Calculated properties

formula & space group & system & theory & lattice thermal conductivity (κxx + κyy + κzz)/3 at 300 K in r2SCAN [W/(m K)] & lowest principal lattice thermal conductivity at 300 K from the phonon Boltzmann equation with r2SCAN force constants [W/(m K)] & ratio of largest to smallest principal lattice thermal conductivity at 300 K from the phonon Boltzmann equation at the r²SCAN level & mean relative spectral width of the phonon modes at 300 K from Boltzmann transport theory at the r²SCAN level [%] & off-diagonal share of the lattice thermal conductivity at 300 K from r2SCAN Boltzmann transport [%] \\
\hline
ZnGaGeN3 & Cc & temperature: 300 & Boltzmann equation in r²SCAN & 72.2 & 68.92 & 1.09 & 0.62 & 0.25 \\